Crystal; Symmetry; Case; Method; Strain energy Es [meV/atom]; Average in-plane stress (tensile positive) [GPa]
rhombohedral Ti2Ge5C7; R3m, rhombohedral; +1.2% (0001) biaxial strain; r2SCAN meta-GGA; 4.578; 4.853